crystal  space group  case  functional  remark  result
pair of neutral K and Ta atoms in vacuum  -  lowest-energy state found, zero impact parameter, as a function of c.m. collision energy  scalar-relativistic MP2  not checked against measurements; lacks spin-orbit coupling, which matters here  r_min at 10 eV 1.661 angstrom; r_min at 30 eV 1.381 angstrom; r_min at 100 eV 1.081 angstrom
Si(001)-(2×1):H surface with SB steps of the rebonded type, bare only at the reaction site  -  reaction SiH3Cl(g) → SiH2Cl* + H* (dissociative adsorption) at two neighbouring rebonded atoms at a step's foot (bare Si and bare Si), in-plane supercell area 4.73 nm²  transition-state theory on RPBE//r2SCAN+rVV10  r2SCAN+rVV10 missed its lab check on barriers; a barrierless path may exist  log10 of the reaction rate per free site in s⁻¹ from the gas at 1 Torr and 400 °C 1.9; log10 of the reaction rate per free site in s⁻¹ from the gas at 1 Torr and 600 °C 2.2; log10 of the reaction rate per free site in s⁻¹ from the gas at 1 Torr and 800 °C 2.4; log10 of the reaction rate per free site in s⁻¹ from the gas at 1 Torr and 1000 °C 2.5
aminated monoclinic HfO₂(001) slab with 3.8 NH₂ and 3.8 OH per nm², both in bridge sites  -  surface N atom (bonded to H and 2 Hf, and to Si of the adsorbate; level with the adsorbate-free surface's top heavy atom) beside the adsorbed product of the step N-H* + SiMe3(NMe2) → N-SiMe3* + HNMe2, at a coverage of 0.95/nm²  r2SCAN ΔSCF on r2SCAN+rVV10 geometries  its lab check passed, but had no case like this; the surface is metastable, as it has a lower form; the product may have lower forms  nitrogen 1s ionisation energy referred to the adsorbate-free surface's vacuum level after calibration against a single measured line 401.31 eV
an adlayer of SiCl on Co/Si-terminated CoSi2(110)  -  1.21 nm² cell  rev-vdW-DF2  lies above a mixture of thinner and denser layers in rev-vdW-DF2  φ (coverage 3.3 nm⁻²) 5.41 eV; adsorbate Bader charge, averaged over the adlayer, at 3.3 adsorbates/nm² 0.03 e; φ (coverage 4.9 nm⁻²) 5.49 eV; adsorbate Bader charge, averaged over the adlayer, at 4.9 adsorbates/nm² 0.07 e; φ (coverage 8.2 nm⁻²) 5.37 eV; adsorbate Bader charge, averaged over the adlayer, at 8.2 adsorbates/nm² 0.09 e
a-InGaZnO₄  -  O atom (bonded to 2 In and 1 Ga; 3.58 Å from the defect) at interstitial H (charge -1; as a hydroxyl; nearest metals Ga at 2.5 Å, Ga at 2.7 Å, In at 2.8 Å, Ga at 3.2 Å and Zn at 3.2 Å)  LAK on r2SCAN geometries  such values missed their lab check; a learned potential made the glass; it may ionize in a larger cell; metals trap two of the electrons, and in HSE06 such forms are almost never as stable as charge +1; includes a lasting rearrangement of the glass  NQCC C_Q for ¹⁷O 4.95 MHz
the gas-phase ion-pair formation e⁻ + W(vinyl)Cl5 → WCl5⁻ + C2H3⁺ + e⁻  -  -  PBE0-D3(BJ)//ωB97X-D3(BJ)  not checked against measurements  minimum energy thermochemically required for the reaction at 0 K 6.82 eV
Ru/RuAl(110) (thin melt-quenched Ru on a substrate of CsCl type)  -  layer atom density 32 per nm², sample mean (N = 2), simulation cell area 101 Å²  LAK + Boltzmann transport  the same calculation in r2SCAN missed its lab check on pure metals; a learned potential made the layer; so thin a layer can crystallize, which makes the result depend on the cell  1 − p, with p the Fuchs specularity parameter (0 for specular reflection) 0.574; resistivity increase due to surface scattering times film thickness, per surface, for thick films, averaged over the direction of current flow 6.28 μΩ cm nm; dρ/d(1/t) per surface in the thick-film limit, J ∥ [001] 2.50 μΩ cm nm; dρ/d(1/t) per surface in the thick-film limit, J ∥ [11̄0] 10.07 μΩ cm nm
a-SiBCN containing 8 at.% H (Si₂₈B₂₄N₅₄C₈H₁₀ cell)  -  reaction B-C + H2 → B-H + H-C of one molecule with one B-C bond, at one 1.57 Å bond picked as typical, with the attacked B bonded to 2 N and 1 C, and the leaving C to 2 B and 2 Si at angles of 108°, 113° and 114° to the bond, with the molecule beside it, before it reacts  r2SCAN+rVV10  the glass is a bond-switching model  B–C distance (attacked atom to leaving atom) 1.57 angstrom; interatomic distance from the attacked B center to the attacking H of the reacting molecule 2.47 angstrom; H–H separation between the attacking and transferring atoms of the molecule 0.75 angstrom; d(C_leaving–H_transferred) 3.14 angstrom
amorphous In-Ga-Zn oxide (In:Ga:Zn = 10:1:1)  -  O atom (bonded to 3 In; 3.72 Å from the defect) at interstitial H (charge -1; as H on metal; nearest metals In at 1.8 Å, In at 1.8 Å, In at 3.2 Å, In at 3.3 Å and In at 3.5 Å)  r2SCAN  such values missed their lab check; a learned potential made the glass; usually not the lowest form at this charge; includes a lasting rearrangement of the glass  NQCC C_Q for ¹⁷O 5.43 MHz; EFG asymmetry parameter η 0.43
bare ruthenium(0001)  -  (cyclopentadienyl)tris(dimethylamido)hafnium adsorbed on a full inhibitor layer of bis(dimethylamino)dimethylsilane (bound by SiMe2(NMe2)2 → SiC6H17N2* + ½ H2; 1.9 per nm²), in-plane cell area 1.57 nm²  transition-state theory on r2SCAN+rVV10  not checked against measurements; with estimated vibrations  Arrhenius parameter Ea of molecular desorption at 250 °C 0.68 eV; log10 of the pre-exponential factor for molecular desorption in s⁻¹ at 250 °C 19.1; 150 °C rate constant for desorption as the intact molecule, as log10(k/s⁻¹) 10.9; 250 °C rate constant for desorption as the intact molecule, as log10(k/s⁻¹) 12.5
amorphous WO₃ with an OH density of 4.1 nm⁻², as a model of native W oxide  -  reaction Ru(tmm)(CO)3 → Ru(tmm)(CO)2* + CO (Ru(tmm)(CO)3 = tricarbonyl(trimethylenemethane)ruthenium) at a full inhibitor layer of trimethoxy(propyl)silane (bound by Si(nPr)(OMe)3 + H* → SiC5H13O2* + CH4O; 2.0 per nm²), less one molecule per cell,, surface cell area 1.46 nm², p = 10 Pa  transition-state theory on r2SCAN+rVV10  not checked against measurements; from a constrained structure, not a true saddle; one patch of a glass that a learned potential made; with estimated vibrations  log10 of the prefactor of the reaction from the adsorbed state in s⁻¹ at 250 °C 13.0; base-10 logarithm of the unimolecular rate constant from the adsorbed state in s⁻¹ at 250 °C -7.5
rutile TiO2 with 2 Al for Ti and 1 O vacancy in 8 formula units  -  lowest arrangement found, (100) film at +2% biaxial strain, space group P1, the ideal rutile cell's axes, single domain at 0 K and fixed strain  LDA  the same calculation in r2SCAN+rVV10 missed its lab check; undoped rutile TiO2 comes out much too soft  isotropic average of the static dielectric tensor 50.1; out-of-plane static κ 29.2; total (electronic + ionic) dielectric constant along a 29.3; static κ along the b axis 32.2; static permittivity εc 88.9
ruthenium aluminide (RuAl)  Pm3̄m  stretched along [211], otherwise unconstrained  r2SCAN  run without spin, though a magnetic state lies lower at the highest stress; past the first instability in r2SCAN  minimum phonon frequency over q-points commensurate with a small supercell at a tensile strain of 15% (excluding acoustic modes at Γ, imaginary given as negative) -1.54 THz; minimum phonon frequency over q-points commensurate with a small supercell at a tensile strain of 17.5% (excluding acoustic modes at Γ, imaginary given as negative) -2.85 THz
gaseous Y(OH)2  -  name: dihydroxoyttrium  r2SCAN-D4//ωB97X-D3(BJ)  not checked against measurements  vertical IP 5.68 eV; adiabatic IE 5.60 eV; electron affinity (vertical) 0.52 eV; AEA 0.57 eV; vertical electron detachment energy of the anion 0.57 eV
an SnS-type monolayer of GeS  -  at -2% strain along the armchair axis with the other axis held, relaxed from a polar start  r2SCAN  not checked against measurements  armchair-direction cell parameter 4.596 angstrom; lattice parameter (zigzag) 3.535 angstrom; thickness t between the top and bottom planes of atoms 2.61 angstrom; in-plane polar displacement of the cations along the armchair (AC) direction 0.691 angstrom; in-plane component of the 2D polarization 550 pC/m; effective charge per metal atom averaged over the polar displacement 4.0 e
gaseous LuF2⁻  -  singlet, anion of: lutetium difluoride  ωB97X-D3(BJ)  -  center-to-ligand Lu-F separation 1.998 angstrom; fluorine–lutetium–fluorine angle 116 degrees
IrCl3 adsorbed on Ir(111)  -  -  detailed balance with unit sticking on optB88-vdW//rev-vdW-DF2  the same calculation in rev-vdW-DF2 missed its lab check on binding energies  base-10 logarithm of the desorption rate constant in s⁻¹ at 200 °C -29.2; base-10 logarithm of the desorption rate constant in s⁻¹ at 300 °C -20.9; base-10 logarithm of the desorption rate constant in s⁻¹ at 400 °C -15.1
amorphous TiO2  -  one H2 molecule, at one cell's bottleneck, in a ring of 4 Ti and 4 O atoms, centred 1.83 Å from the nearest atom of the undisturbed glass, closest contact H to O 1.91 Å  PBE0-D3(BJ) on r2SCAN+rVV10 geometries  not checked against measurements; a learned potential made the glass; for the intact gas, which may also react with the glass  permeation barrier (highest point on the lowest-barrier path through the glass, relative to the free gas) 1.34 eV; diffusion barrier (highest point on the lowest-barrier path through the glass, relative to the lowest-energy site) 1.29 eV
Br₂/c-TaN(100), clean surface, distorted  -  coverage 0.65 per nm², reacted: split into 2 × Br (on Ta), 1 Br-Br bond opened  RPBE  the same calculation in r2SCAN+rVV10 missed its lab check; the thin slab distorts; the surface is metastable, as it has a lower form  reactive chemisorption energy, gas-phase reference (negative = exothermic) -4.46 eV
amorphous In-Ga-Zn-O (In:Ga:Zn = 1:3:2)  -  Ga atom (neighbours O at 1.80, 1.83 and 1.88 Å; H at 1.63 Å; nearest metal Ga at 3.05 Å; 1.63 Å from the defect) at an O vacancy holding two H (charge 0; as two H on metals; the missing O was bonded to 2 Ga and 1 Zn; nearest metals Ga at 1.9 Å, Ga at 2.0 Å, Zn at 2.2 Å, Ga at 3.1 Å and Ga at 3.2 Å)  r2SCAN  not checked against measurements; a learned potential made the glass; with the core hole its sign may differ  ΔEB(Ga 1s, initial state) with respect to the pristine-film Ga average 0.17 eV; change in the atom's initial-state Ga 1s binding energy on introducing the defect 0.36 eV
perovskite phase of SrTiO₃  -  biaxially strained (001) film, ε = -2%, space group I4cm  r2SCAN+rVV10  not checked against measurements  mean distance between strontium and its coordinating neighbours 2.701 angstrom; shortest bond distance involving strontium 2.558 angstrom; effective number of neighbours coordinating strontium 11.0; maximum displacement of strontium atoms from their ideal sites 0.07 angstrom; mean distance between titanium and its coordinating neighbours 1.933 angstrom; shortest bond distance involving titanium 1.879 angstrom
amorphous SiO2 between TiN(001) electrodes with 1.7 more O per nm²  -  O atom (bonded to 2 Si at 1.62 to 1.71 Å with an angle of 96°; 2.5 Å from the defect's centre; 3.8 Å into the amorphous SiO2 from the electrode's outer plane) at interstitial H (2.0 Å into the amorphous SiO2 from the electrode's outer plane) in a stack  r2SCAN  one small model of the interface  ground-state Bader charge of O -1.65 e; screening charge (electrons gained) on the core-hole atom in bands within roughly 1 eV of EF 0.00
CH(a) → C(a) + H(a) over the Hf/N-terminated HfN(100) facet  -  -  harmonic transition-state theory on optB88-vdW//rev-vdW-DF2  the same calculation in rev-vdW-DF2 missed its lab check on barriers; the program warned about an electronic state  200 °C forward rate constant, log10(k/s⁻¹) 2.3; 300 °C forward rate constant, log10(k/s⁻¹) 4.3; 400 °C forward rate constant, log10(k/s⁻¹) 5.7; log10 of the backward rate constant in site⁻¹ s⁻¹ at 300 °C and unit coverages 3.4
gaseous Fe(chd)(CO)2⁺  -  doublet, cation of: dicarbonyl(1,3-cyclohexadiene)iron  ωB97X-D3(BJ)  -  Fe partial atomic charge (Hirshfeld) 0.13 e; Hirshfeld charge on the 1,3-cyclohexadiene ligand 0.60 e; sum of the C and O Hirshfeld charges in each carbonyl ligand 0.13 e; Hirshfeld spin on Fe 1.07; Hirshfeld spin population on the 1,3-cyclohexadiene ligand -0.02; Hirshfeld spin population ρs of each carbonyl -0.02
zinc-blende SiGe  F-43m  interstitial B, an ordered alloy, charge 0, spin 1/2, about Cs symmetry, nucleus: Si with 4 Ge at 2.32 to 2.41 Å, 2.32 Å from the atom with the most spin, mean of 2 alike  HSE06  this charge is never the stable one; the isotropic part lacks core polarization  isotropic hyperfine constant a(²⁹Si) -20.6 MHz; A_dip(²⁹Si) (A∥ = A_iso + 2A_dip) -1.91 MHz
clean AlN(101̄0)  -  C atom (in C2H3O2; bonded to 2 O and C) of reacted acetic acid (split into C2H3O2 (on Al) and H (on N)), at a coverage of 1.08/nm²  r2SCAN ΔSCF on r2SCAN+rVV10 geometries  not checked against measurements; other products may be lower; less sure, as electrons probably drifted into a level that the hole pulls down  C 1s core-electron binding energy shift (ΔCEBE) relative to C bound to 2 O and C in an isolated AcOH molecule -1.24 eV; C 1s final-state shift vs. C with 2 O and one C as nearest neighbors in AcOH vapor -2.43 eV
AsBr₂ + Br channel of gas-phase AsBr₃ dissociation  -  -  ωB97M-V//ωB97X-D3(BJ)  not checked against measurements  bond dissociation energy at 0 K 2.44 eV
SiO₂(101) (α-cristobalite, 4.9 single silanols/nm²)  -  band of the torsion of OH bonded to Si (2 modes per cell) at the reacting site before the step Hf-O-H* + ZrCl4 → Hf-O-ZrCl3* + HCl (earlier: HfCl4 binds at O-H and loses Cl as HCl, then H2O replaces the grafted group's Cl with OH, releasing HCl (three times)), 1.6 nm² per periodic cell  r2SCAN+rVV10  not checked against measurements  infrared intensity per cell for polarization perpendicular to the surface 22 km/mol
interstitial F at the (011) twin boundary in MnP-type NiSi  -  one solute atom per 0.66 nm²  RPBE  not checked against measurements  E_seg,min (bulk interstitial reference in NiSi, negative = bound) -0.47 eV
short-circuited metal-ferroelectric-metal capacitor of P4mm PbTiO₃(001) with SrO-terminated SrRuO₃(001) as the metal  -  17 cation planes thick, ending in TiO2, cubic perovskite SrRuO3 strained to fit the film, abrupt single-domain model, with Sn in place of all the outermost cations at its top interface  LDA on r2SCAN+rVV10 geometries  not checked against measurements; sensitive to spin; a band edge is near the Fermi level in r2SCAN+rVV10, so carriers may spill into the film; carriers spilled into the film in r2SCAN+rVV10, so barriers and fields reflect a pinned band edge, not the interface  interface-averaged electron Schottky barrier in the up-polarized state minus that in the down-polarized state 0.03 eV
ion-pair production in the gas phase (e + Pd(CO)₄ → CO⁺ + Pd(CO)₃⁻ + e)  -  -  PBE0-D3(BJ)//ωB97X-D3(BJ)  not checked against measurements  minimum energy thermochemically required for the reaction at 0 K 13.48 eV
Ga in place of one Si atom 2.5 Å below the Si-terminated tetragonal MoSi2(112) surface  -  -  r2SCAN+rVV10 on rescaled rev-vdW-DF2 geometries  the same calculation in rev-vdW-DF2 missed its lab check on pure metals  ΔE_sub (Ga from GaH₃(g) − 3/2 H₂(g), Si to Si(s)) -0.92 eV; seg. energy (ref. like site at depth 4.4 Å, negative favors this site) 0.06 eV